formula & symmetry & case & theory & remark & result \\
\hline
tetragonal MoPtPdNi & P4mm & - & PET-OMat-S (machine-learned potential) & - & polycrystalline shear modulus in the Voigt-Reuss-Hill approximation 83.68 GPa; Young's modulus (Voigt–Reuss–Hill average) 221.5 GPa; elastic tensor component C$_{11}$ 360.9 GPa; elastic tensor component C$_{12}$ 112.1 GPa; elastic tensor component C$_{13}$ 167.8 GPa; elastic tensor component C$_{33}$ 269.6 GPa \\
trigonal Sc$_2$Au$_3$In & P$\bar{3}$m1 & neutral antisite Au on the In sublattice, supercell size: 36 atoms, reference: pure elements & r2SCAN+SOC & doubtful: it includes the strain energy of another functional's geometry & E$_f$ 0.24 eV \\